When solid Dy(C11H24N3)(C5H5)2 (C11H24N3 has SMILES CC(C)[N-]C(=NC(C)(C)C)NC(C)C) (molecular crystal, space group Pbca, 8 formula units per primitive cell) is calculated with rev-vdW-DF2, the average dysprosium–nitrogen bond length is 2.301 angstrom, the average dysprosium–carbon bond length is 2.671 angstrom, the shortest intermolecular carbon–hydrogen contact distance is 2.67 angstrom, the closest intermolecular H···H contact is 2.15 angstrom and the closest intermolecular C···C contact is 3.49 angstrom.